DFT results

Task: estimate the DFT-HSE06 result for GaNi₄Hf (Cmmm, No. 65).
Answer: density of states N(E) averaged over approximately EF ± 0.2 eV 0.476 states/eV per atom